Computed values

CdGa4O7 (C2/c), neutral O interstitial, 24-atom cell, from the pure elements | SCAN+rVV10 (remark: doubtful: it includes the strain energy of another functional's geometry) | formation enthalpy 1.53 eV
Ru₃Cu₈ (C2/m, No. 12), cobalt substitutional on ruthenium (CoRu) (next to 11 Cu and 1 Ru), 1 in 9 | r2SCAN meta-GGA | cell parameter a 8.075 Å | b 3.724 Å | unit-cell parameter c 9.339 Å | avg. dopant–NN distance (12 neighbors) 2.557 Å | relative change in volume per atom 0.204 %
Ag₁₅In₄Bi (P4/mmm, No. 123), neutral vacant indium site (VIn) (site 1 of 2), 40-atom cell, from the pure elements | r2SCAN meta-GGA (remark: doubtful) | formation enthalpy 0.83 eV
BeZnTe₂ (010) (Pmc2₁, No. 26), 7.1 Å film | DFT (PBEsol) | EA 3.21 eV
MgPt₅Ga (P4/mmm, No. 123), neutral vacant platinum site (VPt) (12-fold site), 28-atom cell | r2SCAN meta-GGA | electronic density of states near the Fermi level (within about 0.4 eV) 0.615 states/eV per atom
Sc₂TiB₆ (101̄0) (P6/mmm, No. 191), 18.5 Å film | r2SCAN meta-GGA | mean distance to the closest neighbouring atom 1.974 Å | slab thickness between the outermost nuclei 17.32 Å | separation of the closest pair of atoms 1.610 Å
In₅GaSe₃S₃ (Cm, No. 8), nanosheet, 1 layer | r²SCAN+D3(BJ) (remark: doubtful) | harmonic mean of the directional hole effective masses 3.073 m₀
ordered ZnZr₀.₅Ti₁.₅O₅ (Cm, No. 8) | G0W0+BSE | binding energy of the lowest zero-momentum exciton 0.847 eV | E_X (lowest bright state) 4.174 eV | index of refraction n at a wavelength of 589 nm accounting for electron-hole attraction 2.179
Ti2GeO6 (C2/c), Al substituting for Ge, 1 in 4 | HSE06 hybrid DFT | computed width of the largest electronic gap close to E_F 4.630 eV | computed HOMO-LUMO energy gap ΔE_HL 0.345 eV | total spin moment m_s of the cell 1 μB | maximum local spin moment 0.282 μB
ordered Sr₀.₅Ca₀.₅AuSn (P3̄m1, No. 164) | HSE06 hybrid DFT | computed E_gap 0.00 eV
Sr3Pd7Si2 (C2/m), neutral Si vacancy, 36-atom cell | DFT (PBEsol) | avg. 1NN radial relaxation around the defect (+ outward, − inward) -0.052 Å | largest displacement magnitude among host-lattice atoms 0.100 Å
ordered Ge₁.₅Si₅.₅C (P1, No. 1), neutral vacant silicon site (VSi) (site 6 of 11), 32-atom cell, from the pure elements | r2SCAN meta-GGA | formation enthalpy 1.80 eV
PdZn₃ (111) (Pm3̄m, No. 221), 4.4 Å film | r2SCAN meta-GGA | electron work function 4.48 eV
PbAl2O4 (Ama2) | r2SCAN meta-GGA | E_form -2.77 eV/atom
HfPt₂O₆ (P3̄1m, No. 162), neutral vacant platinum site (VPt), 27-atom cell, from the pure elements | r2SCAN meta-GGA | formation enthalpy 5.01 eV
MgNiSi (Pnma, No. 62), cobalt substitutional on nickel (CoNi), 1 in 8 | DFT (PBEsol) | electronic density of states near the Fermi level (within about 0.4 eV) 0.366 states/eV per atom